Simulation summary

Task: estimate the optB88-vdW on rev-vdW-DF2 geometries result for an ordered monolayer of the amine C4H11N (R-NH2 → RNH2*, R = butyl) on bare RuO2(110) (remark: this kind of calculation missed its lab check; r2SCAN+rVV10's magnetism here may be an artefact; at one density or more, without spin, though the layer may be magnetic).
Answer: surface density that minimises the energy per adsorbed molecule (2.55, 3.4 and 5.1 compared) 2.55 molecules/nm²

Task: estimate the transition-state theory on r2SCAN+rVV10 result for the reaction Sn (second layer) + Ge (top layer) → Sn (top layer) + Ge (second layer) (direct exchange between the top two layers; the two bonded atoms swap places directly, with no adatom or vacancy to help) on Ge(001)-(2×1):Cl (slab model with a 2.56 nm² lateral cell) (remark: not checked against measurements; a structure isn't fully relaxed).
Answer: decadic logarithm of the kinetic constant for passing over the barrier, k in s⁻¹, at 300 °C -5.7, decadic logarithm of the kinetic constant for passing over the barrier, k in s⁻¹, at 400 °C -2.7 and decadic logarithm of the kinetic constant for passing over the barrier, k in s⁻¹, at 500 °C -0.5

Q: What does ωB97M-V//ωB97X-D3(BJ) give for gas-phase ligand exchange between Ti(CH3)Cl3 and SiH(CH3)3 to form TiH(CH3)Cl2 and SiCl(CH3)3?
A: The quantum tunnelling correction factor at 100 °C from the Eckart model for the highest transition state is 1, the quantum tunnelling correction factor at 200 °C from the Eckart model for the highest transition state is 1, the quantum tunnelling correction factor at 300 °C from the Eckart model for the highest transition state is 1 and the quantum tunnelling correction factor at 400 °C from the Eckart model for the highest transition state is 1.

Task: estimate the GGA-PBEsol result for the band of the symmetric N-C stretch of CH3 bonded to N (one mode per cell) at the reacting site before the step O-H* + (O)2Hf(C5H5)(NMe2)* → (O)3Hf(C5H5)* + HNMe2 (earlier: HfCp(NMe2)3 binds at O-H and loses NMe2 as HNMe2, then the grafted group loses NMe2 as HNMe2 to another O-H) on a-SiO2 surface at a coverage of 4.1 OH/nm² (computational cell 1.5 nm² in area) (remark: such values missed their lab check in r2SCAN+rVV10; one small patch, and a learned potential made the glass).
Answer: harm. freq. 959 1/cm

Q: What does r2SCAN meta-GGA give for solute Ni atoms in Mo3Si (No. 223) (chemical potentials bounded by the elemental phases or spontaneous vacancy formation, competing compounds not considered) (remark: this method missed its lab check; this route is in doubt)?
A: The activation energy for Mo-vacancy-mediated diffusion at equilibrium under Mo-rich conditions, referenced to the most stable site is 5.37 eV and the equilibrium activation energy Q for diffusion via Mo vacancies in the Si-rich limit, measured from its lowest-energy site is 3.50 eV.

Q: What does r2SCAN meta-GGA give for an O atom (neighbours Ga at 1.89 Å (which has 5 O), Ga at 1.90 Å (4 O), Ga at 1.99 Å (5 O), Ga at 2.10 Å (4 O); 3.97 Å from the defect) at an O vacancy holding one H (charge -1; as H on metal; the missing O was bonded to 3 Ga; nearest metals Ga at 1.6 Å, Ga at 1.9 Å, Ga at 2.1 Å, Ga at 3.2 Å and Ga at 3.4 Å) in am-Ga2O3 (remark: not checked against measurements; a learned potential made the glass; metals trap two of the electrons; without the cell's charged background, about 0.2 eV higher per unit of positive charge; with the core hole its sign may differ)?
A: The O 1s binding energy shift in the initial-state approximation, relative to the O mean in the pristine film is 0.75 eV and the O 1s BE shift (initial state only, same atom, defective minus pristine) is -0.43 eV.

Task: estimate the transition-state theory on RPBE//r2SCAN+rVV10 result for the reaction OH* + H2O2 → OOH* + H2O (surface group's replacement) on hydroxylated (111) surface of bixbyite-type In2O3, bearing 3.4 bridging OH groups per square nanometre (slab model with a 1.78 nm² lateral cell) (remark: not checked against measurements; a higher saddle may lie on the way; the barrier may be largely the molecule's release from another site; the products lie above the transition state; the saddle may be that of another motion; this method's largest rise lies between other states).
Answer: log10[k(100 °C)/s⁻¹], starting from the adsorbed state 8.7, log10[k(200 °C)/s⁻¹], starting from the adsorbed state 9.7, log10[k(300 °C)/s⁻¹], starting from the adsorbed state 10.3 and log10[k(400 °C)/s⁻¹], starting from the adsorbed state 10.8

Q: What does HSE06//r2SCAN+rVV10 give for a reconstructed hydroxylated tetragonal SrTiO3(001), SrO-terminated, with OH bridging two Sr and lattice OH, after adsorbing 1.7 HCl per nm² (periodic surface cell, 1.21 nm² in area) (remark: a rebuilt layer, which a real surface needn't reach)?
A: The change in the vacuum level from the unmodified surface, with potentials aligned deep in the slab is 0.99 eV.

Q: What does ωB97M-V//r2SCAN+rVV10 give for the reaction Ti(tfac)3* + Htfac(g) → Ti(tfac)4* + H* (on O) (tfac = trifluoroacetylacetonate) at a top Ti atom (originally bonded to 5 O) on bare anatase TiO2(101) (1.55 nm² cell) (remark: not checked against measurements; a state may be metastable; crowded by its periodic images)?
A: The reaction energy of the ligand's uptake is -1.31 eV.

Q: What does optB86b-vdW on r2SCAN geometries give for vacancy-assisted zirconium migration in TaN (No. 189) (substituting for Ta, as a complex with a vacant Ta site) (remark: not checked against measurements; may not be converged with the cell's size)?
A: The binding energy of the solute–vacancy pair (positive values mean binding) is -0.17 eV.

Q: What does rev-vdW-DF2 give for the band of the antisymmetric deformation of CH3 bonded to O (mixed with the antisymmetric deformation of CH3 bonded to C; umbrella of CH3 bonded to O; 2 modes per cell) at the reacting site after the step Si-H* + Hf(MeCp)2Me(OMe) → Si-Hf(MeCp)2(OMe)* + CH4 on Si(100)-(2×1):H with one H bonded to each Si of every dimer (computational cell 1.2 nm² in area) (remark: not checked against measurements; the product may have lower forms)?
A: The IR intensity per cell with the field normal to the surface is 0.2 km/mol.

Task: estimate the r2SCAN+rVV10//rev-vdW-DF2 result for the dissociation of adsorbed C2H6 into adsorbed C2H5 and H on the Al/Ru-terminated RuAl(110) surface (remark: not checked against measurements; the slab's lower magnetic state isn't used).
Answer: reaction energy relative to isolated adsorbed species, without coadsorbate interactions -0.42 eV